DFT results

| formula | system | theory | remark | log10(net TOF / s⁻¹) at 150 °C, without competing reactions | log10(net TOF / s⁻¹) at 250 °C, without competing reactions | log10(net TOF / s⁻¹) at 350 °C, without competing reactions | log10(net TOF / s⁻¹) at 450 °C, without competing reactions |
|---|---|---|---|---|---|---|---|
| a-HfO<sub>2</sub> slab with 6.7 surface OH per nm² | reaction C4H11O3Si* + H* → C4H10 + H2O3Si* at a full inhibitor layer of butyltrihydroxysilane (bound by Si(nBu)(OH)3 + OH* → SiC4H11O3* + H2O; 4.2 per nm²), 1.19 nm² cell | transition-state theory on rev-vdW-DF2//r²SCAN+rVV10 | r2SCAN+rVV10 missed its lab check on layers' densities and losses; a higher saddle may lie on the way; one patch of a glass that a learned potential made; other bonds change too; the loss may only thin the layer; with estimated vibrations | -18.0 | -12.0 | -8.0 | -5.0 |